DFT results

Ir<sub>4</sub>MnV<sub>3</sub> (#65) was studied in PBEsol+DMFT, where its largest paramagnetic-state d-shell local moment at long times equals 1.899 μB, its max. instantaneous d moment equals 2.705 μB and its quasi-particle mass in units of the bare band mass equals 2.171.
CsNaI2O6 (Pm) was studied in DFT-HSE06, where its calculated lowest direct bandgap equals 4.343 eV and its median optical excitation energy equals 9.928 eV.
PtSn<sub>2</sub>NbTe<sub>7</sub>Se (#6) ([001] axis strained by -2.25%, remaining dimensions unchanged) was studied in DFT-PBEsol, where its average nearest-neighbor distance ⟨d<sub>NN</sub>⟩ equals 2.691 Å, its minimum first-shell distance around Sn equals 2.748 Å and its d<sub>max</sub> from Sn to its first coordination shell equals 3.057 Å.
SrAu3Ga2 (P6/mmm) was studied in DFT-r2SCAN (remark: doubtful), where its average nearest-neighbor distance ⟨d<sub>NN</sub>⟩ equals 2.781 Å.
Within PET-OMat-S (machine-learned potential), Hf5Ni3 (P4/mmm) is found to have an elastic modulus C<sub>44</sub> of 50.44 GPa, a Hill-averaged Poisson ratio of 0.349, a longitudinal wave velocity of the polycrystalline aggregate of 3.850 km/s, a polycrystalline shear wave velocity of 1.855 km/s and a Debye characteristic temperature from elastic data of 239.0 K.
CuIrRuNb (#47) (+2.4% biaxial strain in (001), no Poisson relaxation) was studied in DFT-r2SCAN, where its electronic DOS in a window of about ±0.2 eV centered on the Fermi energy equals 0.933 states/eV per atom, its mean Fermi speed equals 2.857 10⁵ m/s, its strain-induced change in total energy equals 27.07 meV per atom and its average in-plane stress (σ<sub>xx</sub> + σ<sub>yy</sub>)/2 (tensile > 0) equals 12.23 GPa.
Within SevenNet-0 (machine-learned potential), CaLi4As2 (R-3m) is found to have a formation energy per atom of -0.8 eV/atom.
Cs2PoI6 (Fm-3m) was studied in r2SCAN+D3(BJ)-ATM, where its average ε<sub>∞</sub> equals 4.704, its long-wavelength index of refraction (isotropic average) equals 2.169 and its signed birefringence (n<sub>ε</sub> − n<sub>ω</sub>) equals 0.000.
Within DFT-PBEsol, Sn<sub>4</sub>PdLa (#63) is found to have a formation energy per atom of -0.6 eV/atom.
TlPbI3 (Cmcm) (+3.6% biaxial strain in the (001) plane, other dimensions held) was studied in LAK, where its electron effective mass equals 0.42 m_0.
Ca<sub>4</sub>TeSF<sub>4</sub> (#65) ([010] axis strained by +2.4%, remaining dimensions unchanged) was studied in DFT-PBEsol, where its calculated lowest direct bandgap equals 2.612 eV.
Within DFT (LDA), TaSn3S2Se6 (P3m1) is found to have an electronic DOS in a window of about ±0.4 eV centered on the Fermi energy of 0.235 states/eV per atom.
SbTeSe4 (P2/m) was studied in rev-vdW-DF2, where its electronic DOS in a window of about ±0.4 eV centered on the Fermi energy equals 0.367 states/eV per atom.
Within DFT-PBEsol, Zn<sub>3</sub>NiGd<sub>2</sub> (#25) (+0.75% [010] uniaxial strain) is found to have a magnetic moment of 2.4 Bohr magnetons per atom.
Ti3TaSe8 (P-3m1) was studied in GFN1-xTB (tight binding) (remark: doubtful: it relaxed to a cell whose proportions differ from the given one's by over 8%), where its V/N equals 19 Å3/atom.
ordered BiAlTe<sub>1.5</sub>S<sub>1.5</sub> (#6) was studied in rVV10, where its electron effective mass equals 0.22 m_0.
Within MACE-MPA-0 (machine-learned potential), BeCu2PbSe4 (C2) is found to have a configurational energy (I-42m ordering taken as zero) of -1.002 meV per atom.
GeF4 (I-43m) (at 2 GPa) was studied in rev-vdW-DF2, where its V/N equals 14 Å3/atom.
Within TM, In<sub>2</sub>Au<sub>3</sub> (#164) is found to have an electronic DOS in a window of about ±0.2 eV centered on the Fermi energy of 0.274 states/eV per atom.
Within HSE12, PdFeSb (#129) (90° spin spiral) is found to have a magnetic moment of 0.0 Bohr magnetons per atom.
Within DFT (LDA), SnAu<sub>2</sub>MgS<sub>4</sub> (#111) is found to have a V/N of 23 Å3/atom.
Bi<sub>2</sub>Ba<sub>5</sub>OTe (#123) was studied in DFT-HSE06, where its calculated band gap equals 1.0 eV.
Pd<sub>2</sub>Ru<sub>3</sub>Ta<sub>3</sub> (#47) (ε<sub>biax</sub> = -0.75% in the (100) plane) was studied in WC, where its calculated band gap equals 0.0 eV.
Within DFT-r2SCAN, V<sub>3</sub>CuO<sub>8</sub> (#12) (+1% biaxial strain in (010), no Poisson relaxation) (remark: doubtful: the result may have an error that comes from the set-up or the analysis) is found to have a magnetic moment of 0.2 Bohr magnetons per atom.
Within DFT-r2SCAN, In<sub>3</sub>Rh<sub>2</sub>Ru (#139) (ε<sub>biax</sub> = +1.5% in the (001) plane) is found to have a V/N of 17 Å3/atom.
C<sub>4</sub>Br<sub>4</sub>S<sub>3</sub> (#2) (ε<sub>biax</sub> = +1.5% in the (010) plane) was studied in r2SCAN+D3(BJ)-ATM (remark: doubtful), where its m<sub>h</sub>* (harmonic average over directions) equals 2.781 m_0.
Within DFT-PBEsol, BaRbCl<sub>3</sub> (#127) is found to have a V/N of 38 Å3/atom.
Cu<sub>2</sub>Ni<sub>5</sub>V (#139) (+2.4% biaxial strain in (001), no Poisson relaxation) was studied in DFT (LDA), where its electronic DOS in a window of about ±0.2 eV centered on the Fermi energy equals 0.733 states/eV per atom.
C<sub>16</sub>H<sub>10</sub>ZnN<sub>4</sub>S<sub>4</sub> (#5) was studied in r2SCAN+D3(BJ), where its m<sub>h</sub>* (harmonic average over directions) equals 4.208 m_0.
Within DFT-HSE06, HfRb<sub>4</sub>Se<sub>4</sub> (#121) is found to have a formation energy per atom of -1.4 eV/atom.
Within DFT-HSE06, WTaCo8Al2 (P3m1) is found to have a calculated band gap of 0.0 eV.
Within N12, Ga3AsBi2 (P4/mmm) is found to have an electronic DOS in a window of about ±0.2 eV centered on the Fermi energy of 0.450 states/eV per atom.